Crystal & Space group & Case & Method & E_vac − E_CBM [eV] & measured \\
\hline
stannous oxide & Pmn21, orthorhombic & 2D sheet, 2 layers & PBE0@PBE & 2.6 & SnO (P4/nmm): electron affinity 3.8 eV (printed film about 4 nm thick, UPS) \\
ScYAlN3 & P3m1 & (11-20) surface, 9.5 Å film & r2SCAN & 1.9 & - \\
ordered Sc0.8In0.2N & I4/mmm, tetragonal & (110) facet, 6.8 Å film & r2SCAN & 2.6 & - \\
zinc(II) oxide & - & (110) slab, about 10 Å thick & PBE & 4.9 & - \\